DFT results

We ran r2SCAN+U fit to orders on kieserite-type CoSO4·H2O (transition: Néel) and found that its T_N^MF (total-energy mapping) is 23 K, its Curie-Weiss temperature from energy mapping is -21 K, its magnon band width W_mag (fit to spin configurations) is 4 meV and its spin-wave velocity v_sw from exchange constants fitted to different magnetic orders is 1.8 km s⁻¹. When TlVHBr2 (space group Cmcm) (transition: Néel) is calculated with r2SCAN+U+rVV10 fit to orders, mean field, the T_N^MF (total-energy mapping) is 774 K. We ran r2SCAN+rVV10 fit to orders, mean field on Ca3Fe2O5Br2 (space group I4/mmm) (transition: Néel) and found that its T_N^MF (total-energy mapping) is 1468 K. When KFeAsO4 (space group R-3) (transition: Néel) is calculated with r2SCAN+U fit to orders, mean field, the T_N^MF (total-energy mapping) is 100 K. We ran r2SCAN+rVV10 fit to orders, mean field on ordered CaMnSb0.5As1.5 (space group Imm2) (transition: Néel) and found that its T_N^MF (total-energy mapping) is 1404 K. When Mg4MnO5 (space group C2/m) (transition: Néel) is calculated with r2SCAN+U fit to orders, mean field, the T_N^MF (total-energy mapping) is 95 K. We ran r2SCAN+U fit to orders, mean field on LiFe2F7 (space group C2/c) (transition: Néel) and found that its T_N^MF (total-energy mapping) is 487 K. We ran r2SCAN+U fit to orders, mean field on thortveitite-type Mn2P2O7 (transition: Néel) and found that its T_N^MF (total-energy mapping) is 17 K. When K3Mn2OsH9 (space group R-3m) (transition: Néel) is calculated with r2SCAN+rVV10 fit to orders, the T_N^MF (total-energy mapping) is 133 K, the Curie-Weiss temperature from energy mapping is -234 K, the magnon band width W_mag (fit to spin configurations) is 15 meV and the spin-wave velocity v_sw from exchange constants fitted to different magnetic orders is 7.9 km s⁻¹. When BaMnFe3O7 (space group P2_1) (transition: Néel) is calculated with r2SCAN+U fit to orders, the T_N^MF (total-energy mapping) is 987 K, the Curie-Weiss temperature from energy mapping is -1064 K, the magnon band width W_mag (fit to spin configurations) is 115 meV and the spin-wave velocity v_sw from exchange constants fitted to different magnetic orders is 32.1 km s⁻¹. We ran r2SCAN+U fit to orders, mean field on MnTiO3-I (transition: Néel) and found that its T_N^MF (total-energy mapping) is 104 K. We ran r2SCAN+U fit to orders on LaMoO3 (space group Pnma) (transition: Néel) and found that its T_N^MF (total-energy mapping) is 364 K, its Curie-Weiss temperature from energy mapping is -378 K, its magnon band width W_mag (fit to spin configurations) is 64 meV and its spin-wave velocity v_sw from exchange constants fitted to different magnetic orders is 23.5 km s⁻¹. We ran r2SCAN+rVV10 fit to orders, mean field on CoI2 (space group I-42d) and found that its T_N^MF (total-energy mapping) is 212 K. When Co3Cr2F15 (space group Pnma) (transition: Néel) is calculated with r2SCAN+U fit to orders, the T_N^MF (total-energy mapping) is 493 K, the Curie-Weiss temperature from energy mapping is -421 K, the magnon band width W_mag (fit to spin configurations) is 68 meV and the spin-wave velocity v_sw from exchange constants fitted to different magnetic orders is 13.5 km s⁻¹. When Mn2FeCl6 (space group P4_2/mnm) (transition: Néel) is calculated with r2SCAN+U fit to orders, mean field, the T_N^MF (total-energy mapping) is 122 K. In experiments on FeO(OH) (β, I4/m), the Curie-Weiss temperature is -640 K. When ε-FeO(OH) (transition: Néel) is calculated with r2SCAN+U fit to orders, the T_N^MF (total-energy mapping) is 717 K, the Curie-Weiss temperature from energy mapping is -863 K, the magnon band width W_mag (fit to spin configurations) is 77 meV and the spin-wave velocity v_sw from exchange constants fitted to different magnetic orders is 28.3 km s⁻¹. When FeCrI2F2 (space group I4122) (transition: Néel) is calculated with r2SCAN+U fit to orders, mean field, the T_N^MF (total-energy mapping) is 67 K. We ran r2SCAN fit to orders, mean field on Mg2MnAs2 (space group Ibam) (transition: Néel) and found that its T_N^MF (total-energy mapping) is 1849 K. When Cr2O3 (space group R-3c) (transition: Néel) is calculated with r2SCAN fit to orders, mean field, the T_N^MF (total-energy mapping) is 404 K. We ran r2SCAN+U fit to orders, mean field on NaMnPO4 (space group R-3) (transition: Néel) and found that its T_N^MF (total-energy mapping) is 316 K. When Fe3CrO6 (space group R32) (transition: Néel) is calculated with r2SCAN+U fit to orders, the T_N^MF (total-energy mapping) is 803 K, the Curie-Weiss temperature from energy mapping is -861 K, the magnon band width W_mag (fit to spin configurations) is 99 meV and the spin-wave velocity v_sw from exchange constants fitted to different magnetic orders is 27.8 km s⁻¹. When Li2Mn3O7 (space group C2/m) (transition: Néel) is calculated with r2SCAN+U fit to orders, mean field, the T_N^MF (total-energy mapping) is 215 K. We ran r2SCAN+U+rVV10 fit to orders, mean field on Rb2MnBr4 (space group I4/mmm) and found that its T_N^MF (total-energy mapping) is 106 K. When MnBr2 (space group Pn-3m) is calculated with r2SCAN+U+rVV10 fit to orders, mean field, the T_N^MF (total-energy mapping) is 136 K. When Cs2MgMnF6 (space group P4/mmm) (transition: Néel) is calculated with r2SCAN+U fit to orders, the T_N^MF (total-energy mapping) is 29 K, the Curie-Weiss temperature from energy mapping is -29 K, the magnon band width W_mag (fit to spin configurations) is 3 meV and the spin-wave velocity v_sw from exchange constants fitted to different magnetic orders is 1.9 km s⁻¹. When CrF3 (space group R-3c) (transition: Néel) is calculated with r2SCAN+U fit to orders, mean field, the T_N^MF (total-energy mapping) is 31 K. When LiMoF4 (space group I4_1md) (transition: Néel) is calculated with r2SCAN+U fit to orders, mean field, the T_N^MF (total-energy mapping) is 4 K. When Ni3FeO4 (space group Cmmm) (transition: Néel) is calculated with r2SCAN+U fit to orders, mean field, the T_N^MF (total-energy mapping) is 455 K. We ran r2SCAN+U fit to orders on BaFe2O4 (space group Cmc2_1) (transition: Néel) and found that its T_N^MF (total-energy mapping) is 1280 K, its Curie-Weiss temperature from energy mapping is -1296 K, its magnon band width W_mag (fit to spin configurations) is 133 meV and its spin-wave velocity v_sw from exchange constants fitted to different magnetic orders is 37.0 km s⁻¹. When Ag2Fe3O2F7 (space group Ima2) (transition: Néel) is calculated with r2SCAN+U fit to orders, the T_N^MF (total-energy mapping) is 985 K, the Curie-Weiss temperature from energy mapping is -997 K, the magnon band width W_mag (fit to spin configurations) is 92 meV and the spin-wave velocity v_sw from exchange constants fitted to different magnetic orders is 26.4 km s⁻¹. In the lab, Mn2O3 (phase not stated) shows a Curie-Weiss temperature of -188 K. We ran r2SCAN+U fit to orders on Mn2O3 (space group R-3) (transition: Néel) and found that its T_N^MF (total-energy mapping) is 208 K, its Curie-Weiss temperature from energy mapping is -68 K, its magnon band width W_mag (fit to spin configurations) is 41 meV and its spin-wave velocity v_sw from exchange constants fitted to different magnetic orders is 6.3 km s⁻¹. When WF3 (space group Pm-3m) (transition: Néel) is calculated with r2SCAN+U fit to orders, mean field, the T_N^MF (total-energy mapping) is 429 K.